Simulation summary

Compound  Symmetry  System  Functional  Remark  Result
dimerized Ge(100) slab (2×1 reconstruction, one terminal H per dimer atom)  -  band of the Ge-H stretch of GeH bonded to three Ge (one mode per cell) at the reacting site before the step Ge-H* + SiMe3(NMe2) → Ge-NMe2* + SiHMe3, lateral cell size 1.3 nm²  GGA-PBEsol  not checked against measurements  IR intensity per cell with the field normal to the surface 22 km/mol
gaseous IrCp(NH3)  -  name: ammine(cyclopentadienyl)iridium  PBE0-D3(BJ)//ωB97X-D3(BJ)  the singlet is spin-contaminated, so the true gap is probably about twice this  E(singlet) − E(triplet) 0.27 eV
HfO2:(In,Ta) in the polar Pca2₁ phase, on 12.5% and 12.5% of cation sites respectively  -  zero stress, single Hf24In4Ta4O64 SQS, homogeneous polarization switching via the tetragonal phase  LDA  the same calculation in r2SCAN+rVV10 missed its lab check; the tetragonal structure is no minimum here, so the path may pass by others; real films switch at far lower fields  E_c,int from the path's maximum slope, forward direction 15.9 MV/cm; E_c,int from the path's maximum slope, backward direction 16.0 MV/cm
CH2CCH* dissociation to CHCCH* + H* on the NiSi(111) surface exposing both Ni and Si  -  -  rev-vdW-DF2  this method missed its lab check  forward activation barrier from the adsorbed reactant 1.24 eV
4H-SiC  P6_3mc  copper replacing silicon, 4H polytype, charge +1, spin 1, on the hexagonal site of Si, about C1 symmetry, nucleus: Si with 4 C at 1.86 to 1.89 Å, 1.86 Å from the atom with the most spin  DD-PBE0 on HSE06 geometries  -  site spin magnetisation (Voronoi-cell integration) 0.012 electrons
isolated neutral Na–Lu atom pair  -  lowest-energy spin-unrestricted solution found  scalar-relativistic Hartree-Fock  unlike r2SCAN's  net number of unpaired spins at a separation of 1.3 Å 2
cubic CaF2  -  zinc replacing calcium, using elemental reference phases for the atomic chemical potentials  HSE06  not checked against measurements  defect formation enthalpy with the Fermi energy at midgap 5.40 eV; favored charge state for the Fermi level at the gap center 0.00 e; formation energy in the 0 charge state with the Fermi level at the valence band maximum 5.40 eV; formation energy in the -2 charge state with the Fermi level at the valence band maximum 20.67 eV
Si-terminated TiSi(210) slab with CH3I adsorbed (bulk axes b < c < a)  -  -  optB88-vdW//rev-vdW-DF2  the same calculation in rev-vdW-DF2 missed its lab check on binding energies  harmonic free energy of adsorption at 10 Pa and 200 °C 0.17 eV; harmonic free energy of adsorption at 10 Pa and 300 °C 0.39 eV; harmonic free energy of adsorption at 10 Pa and 400 °C 0.61 eV
a-Ga2O3  -  Ga atom (bonded to 5 O; 2.84 Å from the defect) at interstitial H (charge -1; as H on metal; nearest metals Ga at 1.6 Å, Ga at 2.0 Å, Ga at 2.7 Å, Ga at 2.8 Å and Ga at 3.2 Å)  r²SCAN  not checked against measurements; a learned potential made the glass; usually not the lowest form at this charge; without the cell's charged background, about 0.2 eV higher per unit of positive charge; with the core hole its sign may differ  initial-state gallium 1s core-electron binding energy minus its mean value in the film without defects -0.19 eV; defect-induced initial-state shift in the Ga 1s binding energy of the same atom 0.01 eV
atomic F on B-precovered Ir(211) (16.4 B/nm²)  -  simulation cell of 1.09 nm² in the surface plane  rev-vdW-DF2  -  shortest F–B bond length between adsorbate and surface 1.35 Å
ZnInGaO4  R3m  beryllium replacing indium, ordered approximant, charge state q = -1, with Be off-centering, 1 x 10^20 defects per cm³, electron–phonon scattering not included, orientational average  HSE06 (partly with r²SCAN force constants) + T-matrix and Boltzmann transport  the same calculation in r2SCAN missed its lab check on dopants that give free carriers; the defect's scattering is probably a little low; the real, disordered material conducts heat much less well  κ_ph at 300 K for a 20 nm phonon-boundary scattering length 4.97 W/mK; κ_ph at 300 K for a 100 nm phonon-boundary scattering length 8.52 W/mK; κ_ph at 300 K for a 1000 nm phonon-boundary scattering length 14.5 W/mK
gas-phase dissociation TaO(OMe)3⁻ → TaO(OMe)2⁻ + OCH3  -  -  ωB97M-V//ωB97X-D3(BJ)  not checked against measurements; the ion is at best metastable  ΔE_diss(0 K) 3.65 eV
an O vacancy with added Cl near the interface of amorphous Al2O3 on amorphous In3GaZn2O8  -  0.4 Å into the amorphous In3GaZn2O8 from interface 1  HSE06  one site in one model; not checked against measurements  detachment energy of chlorine as a free atom, with the charge state staying at +1 4.34 eV
gas-phase reaction SiMe3(NH2) → SiMe3 + NH2  -  -  a collision-limit estimate on PBE0-D3(BJ)  not checked against measurements  maximum possible log10 k∞ at 200 °C, k∞ in s⁻¹ -29.8; maximum possible log10 k∞ at 300 °C, k∞ in s⁻¹ -21.5; maximum possible log10 k∞ at 400 °C, k∞ in s⁻¹ -15.6
pristine (100) surface of TiN  -  reaction [C5H7O2]* + TiCl4 → Cl* + [C5H7O2]TiCl3* at a full inhibitor layer of acetylacetone (enol) (bound by Hacac → C5H7O2* + ½ H2; 3.4 per nm²), less one molecule per cell,, lateral cell area: 1.78 nm²  r²SCAN+rVV10  not checked against measurements; from a constrained structure, not a true saddle  energy of the transition state with respect to the separated reactants -0.83 eV
rutile SnO2  P4_2/mnm  oxygen vacancy defect paired with a tin vacancy defect, charge -2, atom: Sn with 5 O at 1.93 to 2.10 Å, 2.3 Å from the defect  r²SCAN ΔSCF  such values missed their lab check, which had only other elements  binding-energy shift of the Sn 3d photoemission peak from its position in the defect-free material -0.41 eV; initial-state contribution to the Sn 3d core-level shift relative to the perfect crystal -0.33 eV; final-state contribution to the Sn 3d core-level shift relative to the perfect crystal -0.08 eV
wurtzite AlN  P63mc  Se on N's site, in its lowest form at each charge  HSE06  not checked against measurements  lowest eigenvalue of the elastic dipole tensor in charge state 0 (positive for lattice expansion) 22.2 eV; intermediate principal elastic dipole component, charge 0 (sign convention: positive = expansive) 23.6 eV; P_1 in the 0 charge state (elastic dipole principal values ordered P_1 ≥ P_2 ≥ P_3, positive for dilatation of the crystal) 25.2 eV
Li+V co-substituted rocksalt AlN (cation-site fractions: 16.7% Li, 16.7% V)  -  zero pressure, one Al32Li8V8N48 SQS  r²SCAN+rVV10  this method missed its lab check; a structure wasn't relaxed in its final electronic state; a structure has almost no gap, so the k-mesh may be too coarse; sensitive to the k-mesh or electronic state  relative energy with respect to the wurtzite phase -0.9 meV per formula unit
O-site vacancy in amorphous quaternary In–Ga–Zn–O, In:Ga:Zn = 10:1:1  -  -  DD-PBE0  a learned potential made the glass; not checked against measurements; some of its traps are shallow in r2SCAN, and may ionise in a larger cell  sample-to-sample standard deviation of the ε(+2/0) charge transition level, each charge state at its most stable site 0.15 eV
Y5Ge3C  P63/mcm  r2SCAN structure  HSE06  -  average carrier speed at the Fermi level 2.73 ×10⁵ m/s
bixbyite In2O3  Ia-3  Ti on In's site next to interstitial O, charge 0, spin 1/2, on the In site with 6 O at a mean 2.19 Å, about C1 symmetry, nucleus: O with 1 Ti at 1.95 Å, 1 O at 2.04 Å and 2 In at 2.12 to 2.23 Å, 2.04 Å from the atom with the most spin  HSE06  this charge is never the stable one  ¹⁷O principal hyperfine coupling constant (smallest in magnitude) -0.77 MHz; oxygen-17 hyperfine interaction tensor eigenvalue with the middle absolute value -1.51 MHz; largest-magnitude principal value of the ¹⁷O hyperfine tensor -224 MHz; core-polarization contribution to the ¹⁷O isotropic hyperfine coupling constant 65.8 MHz
Si(SiH3)3-SiH3 + CH3CO3H reaction (aqueous Si-Si oxidation, cluster model of Si)  -  one-step oxidation, [etchant] = 1 M, 3 extra explicit H2O  ωB97M-V/SMD//B3LYP-D4  this method missed its lab check; the change with temperature is unreliable  Gibbs energy of activation at 80 °C taken as the largest increase from the reactants or any preceding minimum 118.3 kJ/mol; log10 of the per-bond transition state theory rate in s⁻¹ at 80 °C in 1 M etchant -4.6
w-Al0.75Sc0.25N:In with In at 12.5% of cation sites  -  zero pressure, one Al30Sc12In6N48 SQS  GGA-PBEsol  -  static dielectric constant perpendicular to c at fixed strain 10.04; ε_33^S (static) 12.94
amorphous SiO2 containing one OH for every six silicon atoms (simulated as Si36O75H6)  -  reaction Si-O + HCl → Si-Cl + H-O of one molecule with one Si-O bond, for one 1.61 Å Si–O bond selected for low product energy, attacked Si coordinated by 4 O, leaving O by 2 Si, Si–O–Si angle 141°  r²SCAN on r²SCAN+rVV10 geometries  barely checked against measurements; the glass is a bond-switching model; probably about 0.2 eV too low, to judge by coupled cluster on molecules  reaction barrier measured from the free molecule and the empty glass 1.36 eV; energy barrier relative to the most stable pre-reaction complex at the bond 1.30 eV